Relaxed structures from a DFT study of interstitial N at the Si core of the 90° Shockley partial in SiC (F-43m)

They can include metastable forms and reference structures, such as a clean host or a free molecule. Learned potentials proposed many of the starting structures, and made any amorphous part.

The defect in the dipole's cell (C288NSi288, charge +1), relaxed in r2SCAN:
577
Lattice="15.0888 -15.1411 0.0158 16.9147 15.1411 -0.0209 0 0 12.3218" pbc="T T T"
Si 19.149 -9.746 0.008
C 8.444 -7.889 0.01
C 13.823 -7.883 0.007
C 19.139 -7.873 0.01
Si 15.608 -7.255 0.008
Si 20.908 -7.258 0.012
C 15.643 -5.363 0.009
C 20.928 -5.385 0.014
Si 22.7 -4.786 0.028
Si 12.088 -4.72 0.004
Si 17.432 -4.735 0.008
C 22.752 -2.901 0.027
C 27.845 -2.916 0.007
C 12.188 -2.821 0.01
C 17.535 -2.846 0.007
Si 14.028 -2.199 0.012
C 2.594 -0.315 0.005
C 14.271 -0.312 0.028
Si 16.084 0.324 0.006
C 16.276 2.211 0.007
C 27.269 2.157 0.003
C 11.088 2.356 -0.001
Si 18.081 2.841 0
Si 12.837 2.908 0.005
C 18.154 4.731 0.004
C 23.549 4.678 0.027
C 12.872 4.771 0.012
Si 25.352 5.325 0
Si 9.346 5.395 -0.006
Si 14.635 5.382 0.007
Si 19.951 5.351 0.005
C 9.341 7.245 0.003
C 19.966 7.249 0
C 14.638 7.257 0.009
Si 11.105 7.857 0.024
Si 16.402 7.888 0
Si 21.754 7.88 0.003
C 16.361 9.773 -0.006
C 21.727 9.782 -0.011
Si 12.827 10.357 0.007
Si 18.124 10.405 -0.012
Si 10.934 0.509 0.099
Si 23.545 2.753 0.065
C 11.081 9.717 0.05
Si 24.522 -2.323 0.172
C 25.056 -0.5 0.606
Si 8.846 0.52 1.005
C 26.59 -0.493 1.315
C 9.403 -2.77 1.434
C 13.054 -12.936 1.543
Si 14.814 -12.296 1.546
C 14.74 -10.407 1.547
C 20.037 -10.379 1.538
Si 11.132 -9.807 1.55
Si 16.506 -9.772 1.548
C 11.13 -7.889 1.545
C 16.492 -7.886 1.547
Si 12.929 -7.256 1.548
Si 18.262 -7.253 1.549
C 12.964 -5.352 1.55
C 18.292 -5.371 1.548
C 7.546 -5.316 1.534
Si 9.364 -4.689 1.496
C 20.148 -2.872 1.545
C 3.81 -2.83 1.542
Si 5.586 -2.175 1.537
Si 11.315 -2.164 1.532
Si 16.694 -2.206 1.546
C 22.17 -0.383 1.492
C 5.266 -0.287 1.542
C 16.929 -0.32 1.535
Si 3.442 0.334 1.53
Si 18.759 0.309 1.504
Si 30.172 0.311 1.507
C 3.264 2.224 1.527
C 18.959 2.197 1.533
C 8.473 2.3 1.459
Si 26.27 2.725 1.55
Si 20.795 2.801 1.535
Si 4.989 2.895 1.516
Si 15.426 2.851 1.548
Si 10.211 2.965 1.524
C 15.495 4.737 1.547
C 20.846 4.705 1.543
C 26.245 4.664 1.536
C 10.224 4.804 1.544
Si 6.704 5.387 1.525
Si 11.995 5.39 1.55
Si 17.276 5.367 1.543
C 22.665 7.244 1.545
C 17.289 7.256 1.541
Si 19.069 7.885 1.538
C 13.714 9.752 1.55
C 19.035 9.78 1.531
Si 15.463 10.396 1.535
Si 20.811 10.416 1.527
C 15.37 12.281 1.521
Si 17.107 12.929 1.518
C 16.888 14.821 1.512
C 21.781 -7.895 1.551
Si 23.547 -7.293 1.557
Si 7.543 -7.245 1.551
C 23.542 -5.447 1.564
Si 20.067 -4.756 1.552
Si 25.291 -4.836 1.628
Si 14.771 -4.731 1.55
C 14.874 -2.837 1.555
Si 21.923 -2.273 1.557
Si 26.964 -2.328 1.555
C 11.673 -0.287 1.62
Si 13.463 0.334 1.581
C 13.64 2.223 1.553
Si 22.654 5.322 1.565
C 11.99 7.248 1.561
Si 13.751 7.877 1.55
C 25.262 -2.994 1.717
C 24.384 2.106 1.656
Si 23.919 0.231 1.87
C 8.899 -0.316 2.732
Si 8.55 -2.176 2.986
C 29.278 -0.336 3.007
Si 21.339 0.267 3.021
Si 27.401 0.264 2.961
Si 7.606 2.885 3.022
C 15.719 -12.928 3.085
Si 17.467 -12.287 3.087
C 12.052 -10.423 3.086
C 17.399 -10.405 3.087
Si 13.835 -9.783 3.086
Si 19.152 -9.764 3.084
C 8.441 -7.889 3.092
C 13.824 -7.887 3.086
C 19.135 -7.893 3.087
Si 15.608 -7.257 3.087
Si 20.898 -7.278 3.088
Si 10.235 -7.237 3.082
C 15.645 -5.367 3.087
C 20.905 -5.421 3.09
C 10.252 -5.305 3.069
Si 22.669 -4.846 3.096
Si 6.637 -4.667 3.075
Si 12.077 -4.707 3.088
Si 17.431 -4.737 3.087
C 22.675 -3.021 3.093
C 27.848 -2.902 3.102
C 12.152 -2.802 3.1
C 17.533 -2.85 3.085
C 6.63 -2.718 3.057
Si 2.865 -2.204 3.079
Si 14.017 -2.194 3.096
Si 19.325 -2.226 3.082
C 2.628 -0.31 3.077
C 14.273 -0.307 3.119
C 19.544 -0.337 3.061
Si 0.821 0.322 3.065
Si 16.096 0.325 3.091
Si 5.955 0.45 3.074
Si 10.798 0.421 3.116
C 16.282 2.211 3.084
C 21.658 2.154 3.098
C 27.245 2.163 3.063
C 5.847 2.301 3.064
C 11.009 2.281 3.082
Si 18.087 2.839 3.077
Si 29.033 2.818 3.057
Si 12.8 2.873 3.086
C 12.851 4.748 3.092
C 18.159 4.732 3.081
C 23.546 4.678 3.127
C 7.594 4.757 3.061
Si 25.352 5.323 3.084
Si 9.347 5.401 3.082
Si 14.625 5.37 3.087
Si 19.956 5.353 3.083
C 14.632 7.249 3.088
C 9.338 7.251 3.089
C 19.974 7.258 3.078
Si 11.109 7.852 3.107
Si 16.399 7.884 3.081
Si 21.767 7.893 3.081
C 11.09 9.702 3.133
C 16.36 9.771 3.076
C 21.753 9.813 3.067
Si 12.827 10.361 3.096
Si 18.124 10.404 3.07
C 18.026 12.294 3.059
Si 14.465 12.917 3.053
Si 23.534 2.755 3.185
Si 24.356 -2.347 3.269
N 7.59 0.068 3.338
C 23.842 -0.514 3.733
C 22.303 -0.503 4.407
C 26.733 -0.38 4.546
C 13.041 -12.938 4.618
Si 14.81 -12.301 4.623
C 14.737 -10.41 4.626
C 20.04 -10.375 4.63
Si 11.15 -9.783 4.627
Si 16.505 -9.775 4.626
C 11.14 -7.874 4.621
C 16.49 -7.889 4.627
C 21.783 -7.889 4.627
Si 18.26 -7.257 4.626
Si 23.549 -7.28 4.644
Si 7.542 -7.24 4.632
Si 12.935 -7.25 4.624
C 12.969 -5.351 4.622
C 18.287 -5.378 4.628
C 23.545 -5.428 4.649
C 7.543 -5.306 4.622
Si 20.061 -4.769 4.627
Si 9.354 -4.669 4.617
Si 14.774 -4.731 4.626
C 20.135 -2.895 4.625
C 3.819 -2.828 4.612
C 14.88 -2.84 4.627
C 9.378 -2.714 4.612
Si 21.906 -2.33 4.614
Si 26.959 -2.271 4.632
Si 5.593 -2.154 4.6
Si 11.278 -2.153 4.649
Si 16.696 -2.206 4.625
C 5.233 -0.266 4.63
C 16.931 -0.32 4.624
Si 3.441 0.338 4.626
Si 18.739 0.314 4.606
Si 30.152 0.309 4.566
C 3.268 2.228 4.615
C 13.635 2.23 4.63
C 18.948 2.203 4.62
C 8.5 2.37 4.625
Si 20.776 2.817 4.622
Si 26.34 2.805 4.635
Si 4.994 2.899 4.613
Si 15.428 2.852 4.624
Si 10.247 2.969 4.638
C 15.496 4.738 4.626
C 20.84 4.717 4.627
C 26.28 4.71 4.619
C 10.233 4.806 4.626
Si 22.648 5.336 4.647
Si 6.706 5.392 4.601
Si 12.002 5.395 4.637
Si 17.279 5.366 4.622
C 11.994 7.251 4.645
C 17.292 7.257 4.621
C 22.664 7.255 4.627
Si 13.755 7.877 4.631
Si 19.072 7.885 4.618
C 13.719 9.748 4.629
C 19.039 9.781 4.61
Si 15.465 10.4 4.615
Si 20.817 10.419 4.606
C 15.371 12.288 4.599
Si 17.111 12.932 4.596
C 16.89 14.824 4.577
Si 25.301 -4.823 4.687
C 25.277 -2.973 4.742
C 11.521 -0.254 4.694
Si 13.426 0.353 4.651
Si 8.388 0.583 4.695
C 24.558 2.141 4.74
Si 24.987 0.259 4.954
C 10.268 -5.323 6.146
Si 8.326 -2.161 6.126
C 19.631 -0.34 6.105
C 29.361 -0.339 6.121
Si 21.512 0.258 6.05
Si 27.567 0.264 6.079
C 21.69 2.156 6.139
C 5.892 2.266 6.15
C 7.588 4.806 6.149
C 18.036 12.301 6.139
Si 14.471 12.909 6.14
C 15.715 -12.927 6.163
Si 17.462 -12.284 6.165
C 12.056 -10.415 6.168
C 17.4 -10.399 6.166
Si 13.837 -9.779 6.168
Si 19.152 -9.745 6.162
C 8.443 -7.883 6.173
C 13.824 -7.883 6.166
C 19.14 -7.873 6.165
Si 15.609 -7.255 6.167
Si 20.909 -7.256 6.166
Si 10.24 -7.243 6.16
C 15.644 -5.363 6.168
C 20.928 -5.384 6.171
Si 22.7 -4.785 6.188
Si 6.6 -4.699 6.162
Si 12.087 -4.714 6.16
Si 17.432 -4.735 6.167
C 22.752 -2.9 6.188
C 27.846 -2.913 6.168
C 6.53 -2.799 6.154
C 12.185 -2.815 6.158
C 17.536 -2.846 6.165
Si 2.881 -2.198 6.161
Si 14.029 -2.196 6.164
Si 19.336 -2.222 6.156
C 2.635 -0.308 6.17
C 7.832 -0.293 6.16
C 14.279 -0.31 6.164
Si 0.817 0.322 6.15
Si 16.09 0.326 6.154
Si 6.036 0.377 6.177
C 16.279 2.213 6.164
C 27.27 2.158 6.163
C 11.091 2.368 6.181
Si 18.083 2.843 6.159
Si 23.545 2.754 6.226
Si 29.045 2.829 6.151
Si 12.844 2.914 6.179
Si 7.597 2.968 6.168
C 18.156 4.734 6.164
C 23.55 4.681 6.188
C 12.876 4.776 6.176
Si 25.352 5.328 6.163
Si 9.354 5.41 6.167
Si 14.64 5.386 6.17
Si 19.953 5.354 6.166
C 9.343 7.255 6.168
C 14.641 7.261 6.17
C 19.969 7.254 6.162
Si 11.109 7.863 6.188
Si 16.406 7.892 6.162
Si 21.757 7.885 6.164
C 11.083 9.722 6.212
C 16.366 9.778 6.156
C 21.733 9.791 6.151
Si 12.83 10.36 6.168
Si 18.13 10.41 6.15
Si 24.522 -2.322 6.333
Si 10.917 0.528 6.328
C 25.055 -0.499 6.767
C 26.589 -0.492 7.475
Si 8.829 0.531 7.463
C 9.416 -2.737 7.619
C 13.056 -12.935 7.702
Si 14.816 -12.295 7.705
C 14.741 -10.406 7.706
C 20.034 -10.363 7.695
Si 11.132 -9.806 7.709
Si 16.508 -9.771 7.707
C 11.131 -7.886 7.703
C 16.493 -7.885 7.707
C 21.778 -7.875 7.708
Si 12.93 -7.254 7.706
Si 18.263 -7.252 7.707
Si 23.548 -7.284 7.72
Si 7.545 -7.235 7.715
C 18.292 -5.37 7.708
C 23.542 -5.44 7.726
C 7.551 -5.297 7.701
C 12.964 -5.35 7.706
Si 20.067 -4.754 7.711
Si 9.369 -4.67 7.671
Si 14.771 -4.729 7.708
C 20.148 -2.87 7.705
C 3.827 -2.814 7.708
C 14.875 -2.835 7.71
Si 21.923 -2.272 7.718
Si 26.965 -2.327 7.715
Si 11.34 -2.153 7.692
Si 16.695 -2.204 7.703
Si 5.607 -2.145 7.717
C 22.169 -0.382 7.652
C 16.932 -0.318 7.689
Si 3.471 0.346 7.714
Si 13.506 0.334 7.727
Si 18.76 0.311 7.662
Si 30.175 0.312 7.664
C 3.264 2.23 7.689
C 13.658 2.224 7.714
C 18.962 2.199 7.692
C 8.462 2.34 7.677
Si 26.27 2.726 7.71
Si 20.797 2.803 7.696
Si 4.982 2.912 7.683
Si 15.436 2.854 7.71
Si 10.217 2.969 7.714
C 15.501 4.74 7.709
C 20.848 4.709 7.704
C 26.245 4.665 7.697
C 10.227 4.81 7.714
Si 22.656 5.327 7.727
Si 6.696 5.415 7.686
Si 11.999 5.393 7.716
Si 17.281 5.37 7.705
C 11.993 7.252 7.724
C 17.294 7.261 7.703
C 22.669 7.252 7.707
Si 13.753 7.879 7.712
Si 19.074 7.891 7.7
C 13.716 9.754 7.711
C 19.043 9.788 7.693
Si 15.465 10.398 7.696
Si 20.822 10.429 7.691
C 15.373 12.283 7.681
Si 17.111 12.931 7.677
C 16.893 14.822 7.666
Si 25.292 -4.832 7.79
C 5.321 -0.256 7.756
C 11.756 -0.296 7.76
C 24.384 2.107 7.817
C 25.262 -2.991 7.878
Si 23.918 0.232 8.031
C 9.13 -0.282 9.115
Si 27.401 0.265 9.12
C 15.716 -12.926 9.244
Si 17.463 -12.284 9.249
C 12.053 -10.423 9.245
C 17.397 -10.402 9.247
Si 13.835 -9.782 9.245
Si 19.149 -9.757 9.247
C 13.824 -7.886 9.245
C 19.133 -7.888 9.248
Si 15.609 -7.256 9.247
Si 10.238 -7.237 9.242
C 15.644 -5.365 9.248
C 10.259 -5.308 9.23
Si 12.082 -4.707 9.248
Si 17.431 -4.736 9.248
Si 6.653 -4.642 9.247
C 17.531 -2.848 9.246
C 6.649 -2.665 9.241
Si 2.863 -2.2 9.239
Si 19.324 -2.225 9.243
Si 8.605 -2.112 9.192
C 2.616 -0.308 9.232
C 19.541 -0.336 9.222
C 29.278 -0.335 9.164
Si 0.816 0.323 9.221
Si 21.338 0.268 9.182
C 11.028 2.242 9.238
C 16.291 2.213 9.245
C 27.245 2.163 9.222
C 5.824 2.358 9.23
Si 18.092 2.841 9.238
Si 29.034 2.818 9.217
Si 12.804 2.862 9.25
Si 7.576 2.966 9.207
C 18.163 4.735 9.242
C 7.581 4.813 9.22
Si 25.353 5.324 9.244
Si 9.345 5.412 9.248
Si 14.626 5.368 9.249
Si 19.96 5.357 9.244
C 14.632 7.247 9.249
C 19.979 7.264 9.24
Si 16.399 7.884 9.243
Si 21.773 7.902 9.243
C 16.361 9.771 9.236
C 21.764 9.829 9.231
Si 18.124 10.405 9.231
C 18.024 12.295 9.219
Si 14.465 12.918 9.213
C 8.443 -7.887 9.252
Si 20.895 -7.27 9.25
C 20.903 -5.415 9.252
Si 22.669 -4.842 9.258
C 22.674 -3.018 9.254
C 27.848 -2.901 9.262
C 12.165 -2.806 9.259
Si 14.027 -2.191 9.255
C 14.301 -0.307 9.276
Si 16.108 0.325 9.251
Si 10.894 0.352 9.278
C 21.658 2.156 9.259
Si 23.534 2.756 9.346
C 12.852 4.74 9.253
C 23.547 4.68 9.288
C 9.34 7.26 9.252
Si 11.11 7.854 9.269
C 11.091 9.704 9.294
Si 12.828 10.362 9.257
Si 24.355 -2.346 9.431
Si 6.007 0.506 9.355
C 23.842 -0.513 9.894
Si 8.094 0.513 10.408
C 22.302 -0.502 10.568
C 26.733 -0.38 10.706
Si 30.148 0.309 10.724
C 8.442 2.319 10.727
C 16.881 14.823 10.732
C 13.039 -12.939 10.779
Si 14.807 -12.3 10.784
C 14.736 -10.409 10.787
C 20.031 -10.364 10.796
Si 11.151 -9.786 10.786
Si 16.504 -9.774 10.788
C 11.142 -7.879 10.78
C 16.489 -7.887 10.789
C 21.778 -7.877 10.792
Si 12.936 -7.25 10.785
Si 18.259 -7.256 10.789
Si 23.547 -7.277 10.806
Si 7.544 -7.24 10.792
C 12.971 -5.351 10.784
C 18.287 -5.377 10.79
C 23.544 -5.426 10.811
C 7.55 -5.306 10.785
Si 20.06 -4.768 10.791
Si 25.301 -4.823 10.848
Si 9.366 -4.676 10.781
Si 14.775 -4.73 10.789
C 20.134 -2.894 10.787
C 3.804 -2.834 10.773
C 14.881 -2.839 10.792
C 9.406 -2.744 10.781
Si 21.905 -2.329 10.776
Si 26.959 -2.271 10.792
Si 11.302 -2.159 10.815
Si 16.696 -2.205 10.789
Si 5.569 -2.149 10.771
C 5.153 -0.283 10.809
C 16.929 -0.319 10.793
Si 3.407 0.334 10.789
Si 13.454 0.341 10.814
Si 18.738 0.314 10.771
C 3.253 2.228 10.778
C 13.647 2.223 10.791
C 18.949 2.203 10.783
Si 15.432 2.85 10.784
Si 20.777 2.817 10.784
Si 26.34 2.804 10.795
Si 4.974 2.911 10.781
Si 10.2 2.91 10.77
C 15.497 4.736 10.787
C 20.841 4.718 10.788
C 26.281 4.708 10.779
C 10.218 4.772 10.779
Si 22.648 5.337 10.808
Si 6.697 5.408 10.769
Si 11.989 5.377 10.794
Si 17.279 5.365 10.783
C 11.988 7.239 10.804
C 17.291 7.255 10.782
C 22.665 7.255 10.787
Si 13.75 7.87 10.791
Si 19.071 7.884 10.779
C 13.716 9.743 10.79
C 19.036 9.778 10.771
Si 15.461 10.396 10.775
Si 20.813 10.417 10.768
C 15.367 12.285 10.759
Si 17.105 12.93 10.755
C 25.277 -2.972 10.903
C 11.614 -0.275 10.857
C 24.558 2.141 10.901
Si 24.988 0.259 11.114
C 7.787 -0.304 12.087
Si 8.31 -2.159 12.242
Si 21.511 0.258 12.212
Si 27.566 0.263 12.24
C 15.708 -12.928 12.326
Si 17.456 -12.285 12.329
C 12.055 -10.416 12.329
C 17.396 -10.399 12.33
Si 13.837 -9.779 12.33
Si 10.242 -7.252 12.32
C 10.274 -5.343 12.305
Si 6.596 -4.71 12.322
C 6.516 -2.817 12.308
Si 2.863 -2.203 12.319
Si 19.335 -2.223 12.319
C 19.629 -0.34 12.269
C 29.361 -0.339 12.283
Si 0.797 0.32 12.311
Si 6.022 0.354 12.307
C 21.69 2.155 12.301
C 5.876 2.251 12.302
Si 29.044 2.828 12.312
Si 7.587 2.938 12.272
C 7.582 4.789 12.3
C 18.024 12.294 12.299
Si 14.469 12.908 12.301
